Formula	Symmetry	Case	Functional	Remark	Result
Nb4WC2N3	#187	V_W⁰, 40-site supercell	r2SCAN	-	average DOS within approximately ±0.4 eV of the Fermi level 0.439 states/eV per atom
Pt2NiTe6	P-31m	-	r2SCAN	-	average DOS within approximately ±0.4 eV of the Fermi level 0.417 states/eV per atom
Mg4Ga2N	I41/amd	-	mBEEF	-	average DOS within approximately ±0.4 eV of the Fermi level 0.154 states/eV per atom
In3Ga3S8	Imm2	neutral In vacancy (4-fold site), 28-atom cell	MGGAC	-	average DOS within approximately ±0.4 eV of the Fermi level 0.105 states/eV per atom
TiIrSi	#62	V_Ti⁰, 24-site supercell	r²SCAN+D3(BJ)-ATM	doubtful: the average over energy may be far from the value at the Fermi level itself, and can even change the other way	average DOS within approximately ±0.4 eV of the Fermi level 0.555 states/eV per atom
MgCuMn3O8	#12	Bi_Mn (site 1 of 2), 1/6 substitution	PBEsol	doubtful	average DOS within approximately ±0.4 eV of the Fermi level 0.188 states/eV per atom; spin polarization near the Fermi level 33.47 %; net magnetic moment of the simulation cell (spin only) 12 μ_B; largest local magnetic moment (spin contribution) 2.485 μ_B
Ta3Mo13	#38	Hf_Ta (site 1 of 2), 1/6 substitution	HSE12s	-	average DOS within approximately ±0.4 eV of the Fermi level 0.415 states/eV per atom
τ-manganese aluminum	-	Nb_Al, dopant: Nb, 25%	LDA	-	average DOS within approximately ±0.4 eV of the Fermi level 0.922 states/eV per atom; spin polarization near the Fermi level -55.80 %; net magnetic moment of the simulation cell (spin only) 5.648 μ_B; largest local magnetic moment (spin contribution) 1.453 μ_B
Co7Ga	Fm-3m	Sn substituting for Ga, 1 in 4	r²SCAN+rVV10	-	average DOS within approximately ±0.4 eV of the Fermi level 0.754 states/eV per atom; spin polarization near the Fermi level -61.70 %; net magnetic moment of the simulation cell (spin only) 47.26 μ_B; largest local magnetic moment (spin contribution) 1.915 μ_B
La2Pd4Al3Si	#115	Al_La⁰, 30-site supercell	r2SCAN	-	average DOS within approximately ±0.4 eV of the Fermi level 0.540 states/eV per atom
rock-salt scandium monoselenide	#225	-	AM05	-	average DOS within approximately ±0.4 eV of the Fermi level 0.641 states/eV per atom
Au4In3Sb	#25	Ag_Au (next to 2 Au, 3 In and 4 Sb), 1/16 substitution	r2SCAN	-	average DOS within approximately ±0.4 eV of the Fermi level 0.322 states/eV per atom